Compound & System & Theory & Remark & Net spin on all the C atoms [electrons] & Net spin on all the N atoms [electrons] & Net spin on all the Si atoms [electrons] \\
\hline
4H-SiC & interstitial N next to interstitial N, 4H, charge state -1, S = 1/2, approximately C1 symmetry & HSE06 & this charge is never the stable one & 0.38 & 0.45 & 0.17 \\